1. (Sn_Ga + H) near the a-SiO₂/a-InGaZnO₄ interface (model 2), 3.9 Å into the amorphous InGaZnO4 from interface 1: hybrid DFT (HSE06) (remark: one site in one model; shallow levels aren't counted) q for E_VBM ≤ EF ≤ E_CBM in a-InGaZnO₄ 2 e